crystal, system, method, remark, net Bader charge per area of the F [e/nm²]
body-centred cubic Mo(110) / F / body-centred cubic Mo(110) stack with F at 3.6 × 10¹⁴ cm⁻², "written bottom/top, parallel close-packed rows", DFT (r2SCAN), an idealized interface, -2.8